DFT results

When the Ga vacancy (VGa) in orthorhombic GaAl4P5 (Imm2, no. 44) (in the growth limit that most favours this defect) is calculated with r2SCAN with HSE06 band edges (remark: further charges may be stable), the defect formation energy at mid-gap is 3.67 eV.